DFT results

## Mg(BF4)2 (P-3m1)
vdW-DF-cx results
mass density: 2.73 g cm⁻³
decomposition energy ΔE<sub>d</sub> (compound minus competing phases): 36 meV atom⁻¹